Computed values

## 4H-carborundum, diffusion of Si-site Sn via Si vacancies, q=-2, unpaired electrons: 2
HSE06 results
E_m in the (0 0 1) plane: 2.95 eV
energy of the highest saddle point for an impurity jump: 1.86 eV

## Si7C (P-43m), Si vacancy migration, path: the easiest
r2SCAN on a learned potential's paths results
diffusion barrier: 0.73 eV

## bixbyite yttrium sesquioxide, interstitial vanadium diffusion, q=+2, unpaired electrons: 3
r2SCAN results
migration energy (E_m) for three-dimensional transport: 2.34 eV

## ordered zinc-blende In0.5Ga0.5As, La_i migration, q=+3
r2SCAN results
E_m in the (0 0 1) plane: 0.78 eV
upper limit of the migration energy for three-dimensional diffusion: 1.15 eV

## wurtzite aluminium nitride, He_i migration, q=0
r2SCAN results
migration barrier E_m in the [0 0 1] direction: 1.76 eV
upper limit of the migration energy for three-dimensional diffusion: 2.12 eV

## bcc wolfram, diffusion of W-site Zr via W vacancies
r2SCAN results
migration energy (E_m) for three-dimensional transport: 1.94 eV
energy of the highest saddle point for an impurity jump: 0.93 eV
activation energy of diffusion: 5.36 eV
single-vacancy formation energy: 3.67 eV
E_b (solute–vacancy, positive = attractive): 0.26 eV
measured: W (Im-3m): activation energy of diffusion = 3.3 eV (for Zr)

## zinc-blende gallium monoarsenide, Hf_i migration, q=+2, unpaired electrons: 2
HSE06 results
remark: The search reached its limit of time before it had tried every likely hop, so a lower path is likelier than usual; If the spin changes on the way, to 0 unpaired electrons, the barrier in r2SCAN could be as low as 0.98 eV; If the spin changes on the way, to 0 unpaired electrons, the barrier in HSE06 could be as low as 1.01 eV
migration energy barrier for 3D percolation: 1.77 eV

## zinc-blende ZnSe, Br_i migration, q=+1
RPA+ on r2SCAN's orbitals results
remark: this method missed its lab check
migration energy barrier for 3D percolation: 0.67 eV

## α-quartz silicon(IV) oxide, interstitial vanadium diffusion, q=+2, unpaired electrons: 3
HSE06 results
remark: this method missed its lab check
activation energy for migration along [0 0 1]: 0.43 eV

## cubic cadmium(II) telluride, Cd vacancy migration, ion charge: 2, path: the easiest
r2SCAN+rVV10 on a learned potential's paths results
diffusion barrier: 0.97 eV

## bixbyite diindium trioxide, Ta_i migration, q=+5
RPA+ on HSE06's orbitals results
remark: In r2SCAN a form with the displaced host atom further from the guest, or the host further rearranged, lies up to 1.2 eV below the lowest compact form; this method missed its lab check
migration energy barrier for 3D percolation: 1.61 eV

## corundum aluminum(III) oxide, Br_i migration, q=-1
HSE06 results
migration energy (E_m) for three-dimensional transport: 1.54 eV

## orthorhombic yttrium(III) fluoride, Zr_i migration, q=+4
r2SCAN results
remark: The lowest form's or the saddle's largest moves, in the smaller cell and then in HSE06, add up to over 0.8 Å, so HSE06's value is less sure
migration barrier E_m in the [0 1 0] direction: 1.48 eV
upper limit of the migration energy for three-dimensional diffusion: 1.86 eV

## Ge, Ta migration by the interstitial mechanism, diamond-cubic, charge +1, unpaired electrons: 2
RPA+ on r2SCAN's orbitals results
remark: r2SCAN's gap at that k-point is only 0.34 eV in one structure, and the RPA is unsure at small gaps
migration energy barrier for 3D percolation: 1.28 eV

## orthorhombic disilicon dinitride oxide, Cl_i migration, q=+1
RPA+ on HSE06's orbitals results
remark: this method missed its lab check
activation energy for migration along [0 0 1]: 0.84 eV

## zinc-blende aluminium arsenide, Sb_i migration, q=-1
r2SCAN results
remark: In r2SCAN a form with the displaced host atom further from the guest, or the host further rearranged, lies up to 0.6 eV below the lowest compact form
migration energy barrier for 3D percolation: 0.70 eV

## wurtzite beryllium monoxide, Li_i migration, q=+1
r2SCAN results
remark: this method missed its lab check
E_m in the (0 0 1) plane: 1.39 eV

## wurtzite gallium mononitride, O_i migration, q=0
HSE06 results
remark: this method missed its lab check
E_m in the (0 0 1) plane: 2.19 eV

## zinc-blende ZnS, Co_i migration, q=+2, unpaired electrons: 3
RPA+ on r2SCAN's orbitals results
remark: this method missed its lab check
migration energy barrier for 3D percolation: 0.74 eV

## rutile MgF2 (P42/mnm), F migration by the vacancy mechanism, charge: -1, path: the easiest
r2SCAN on a learned potential's paths results
diffusion barrier: 0.75 eV

## diamond-cubic elemental silicon, diffusion of Si-site Bi via Si vacancies, q=-1, unpaired electrons: 2
r2SCAN results
remark: If the spin changes on the way, to 0 unpaired electrons, the barrier in r2SCAN could be as low as 1.65 eV; If the spin changes on the way, to 0 unpaired electrons, the barrier in HSE06 could be as low as 1.52 eV; this method missed its lab check
migration energy barrier for 3D percolation: 1.94 eV

## rhombohedral yttrium oxide fluoride, Na_i migration, q=+1
RPA+ on HSE06's orbitals results
remark: this method missed its lab check
E_m in the (0 0 1) plane: 3.40 eV

## zircon-type ZrSiO4, Cu_i migration, q=+1
r2SCAN results
remark: this method missed its lab check
activation energy for migration along [0 0 1]: 0.04 eV

## monoclinic hafnium(IV) oxide, Co_i migration, q=0, unpaired electrons: 1
RPA+ on r2SCAN's orbitals results
remark: this method missed its lab check
E_m in the (1 0 0) plane: 2.21 eV

## zinc-blende gallium(III) antimonide, H_i migration, q=+1
HSE06 results
migration energy (E_m) for three-dimensional transport: 0.57 eV

## BaRu2O6 (P-31m), Ba_i migration, ion charge: 2, path: the easiest
HSE06 on a learned potential's paths results
diffusion barrier: 0.75 eV

## BN, Al migration by the interstitial mechanism, zinc-blende, charge +3
r2SCAN results
remark: this method missed its lab check
migration energy barrier for 3D percolation: 2.57 eV

## rock-salt magnesium monoxide, F_i migration, q=+1
CCSD(T) embedded in RPA+ results
remark: At the highest saddle the closed shell isn't the lowest electronic state; A doubles amplitude reaches 0.26, so one determinant may be a poor start; this method missed its lab check
migration energy barrier for 3D percolation: 2.78 eV

## rutile titanium(IV) oxide, Au_i migration, q=+1
RPA+ on r2SCAN's orbitals results
remark: this method missed its lab check
activation energy for migration along [0 0 1]: 0.57 eV

## Sc2O3 (Ia-3), In migration by the vacancy mechanism, bixbyite, on Sc's site, paired with a vacancy of Sc, charge -3
r2SCAN results
migration energy (E_m) for three-dimensional transport: 2.40 eV
energy of the highest saddle point for an impurity jump: 2.25 eV

## ordered zinc-blende Si0.5Ge0.5, Mn_i migration, q=+1, unpaired electrons: 4
HSE06 results
migration energy barrier for 3D percolation: 0.56 eV

## bulk 2H-tungsten(IV) sulfide, Cl_i migration, q=-1
RPA+ on HSE06's orbitals results
remark: r2SCAN's barrier changed by -0.32 eV from the smaller supercell to the larger, so it may not be converged in the cell's size; r2SCAN's value in the smaller cell, where this and the later corrections are taken, differs from the larger cell's by 0.30 eV; The program warned of gap_may_close; this method missed its lab check
E_m in the (0 0 1) plane: 1.50 eV